DFT (r2SCAN) gives one Br atom captured by the V monovacancy in vanadium silicide VSi₂ in P6₂22 (remark: not checked against measurements; the lowest interstitial has a host atom off its site, which may take a high barrier to reach; in the undisturbed crystal it would dissolve less, bind to vacancies much more strongly and perhaps move faster) a log10 of the vacancies per host atom needed to trap half of the Br (100 °C) of -53.7, a log10 of the vacancies per host atom needed to trap half of the Br (400 °C) of -30.0 and a log10 of the vacancies per host atom needed to trap half of the Br (800 °C) of -19.0.
DFT (r2SCAN) gives bromine trapped by the aluminum vacancy in RuAl intermetallic in Pm3̄m (remark: not checked against measurements; the small cell strains the interstitial, raising its energy; the lone vacancy reconstructs, with one Ru atom moved from its own site to a site of Al) a log10 of the vacancies per host atom needed to trap half of the Br (100 °C) of -87.4, a log10 of the vacancies per host atom needed to trap half of the Br (400 °C) of -48.3 and a log10 of the vacancies per host atom needed to trap half of the Br (800 °C) of -30.1.
DFT (r2SCAN) predicts that bromine trapped by the aluminum vacancy in PtAl₂ intermetallic in Fm3̄m (remark: not checked against measurements; the lowest interstitial has a host atom off its site, which may take a high barrier to reach; in the undisturbed crystal it would dissolve less, bind to vacancies much more strongly and perhaps move faster) has a log10 of the vacancies per host atom needed to trap half of the Br (100 °C) of -12.4, a log10 of the vacancies per host atom needed to trap half of the Br (400 °C) of -6.6 and a log10 of the vacancies per host atom needed to trap half of the Br (800 °C) of -4.0.
DFT (r2SCAN) gives Br trapped at a vacancy of Si in RhSi in Pnma (remark: not checked against measurements; the lowest interstitial has a host atom off its site, which may take a high barrier to reach; the small cell strains the interstitial, raising its energy) a log10 of the vacancies per host atom needed to trap half of the Br (100 °C) of -70.9, a log10 of the vacancies per host atom needed to trap half of the Br (400 °C) of -39.2 and a log10 of the vacancies per host atom needed to trap half of the Br (800 °C) of -24.5.